Simulation summary

HSE06 on r²SCAN geometries gives a Zn atom (bonded to 4 O at 1.93 to 2.09 Å) in amorphous InGaZnO4 (cooled at 270 K/ps) (defect-free, quenched sample 4) (remark: such values missed their lab check; a learned potential made the glass; the sign means little, as η is near 1) a ⁶⁷Zn C_Q of -19.2 MHz.